compound & case & functional & remark & stable charge state q at E$_{F}$ = E$_{V}$ (amorphous Al$_{2}$O$_{3}$) [e] & defect charge state with the Fermi level at the conduction band edge of amorphous Al$_{2}$O$_{3}$ [e] \\
\hline
near-interfacial V_O in an amorphous Al$_{2}$O$_{3}$/SiO$_{2}$ bilayer, both layers amorphous & 3-coordinated site (all Al) in amorphous Al$_{2}$O$_{3}$, 4.1 Å away from interface 2 & DFT (r2SCAN) & one site in one model; shallow levels aren't counted; includes a wider rearrangement of the stack; a lower structure may be missing & 2 & 0.00 \\